Calculated properties

In2GaAlSe6 [Cm]
functional: PBE+D3(BJ)
mean atomic volume: 26.7 Å^3/atom

Sr2HfZrO6 [C2/m]
functional: GGA-PBE
mean atomic volume: 14.1 Å^3/atom

tetragonal NaLiH2 [P4/mmm, #123]
functional: r2SCAN meta-GGA
mean atomic volume: 11.2 Å^3/atom

rhombohedral Sb2SSeTe [R3m, #160]
functional: PBE+D3(BJ)
mean atomic volume: 26.8 Å^3/atom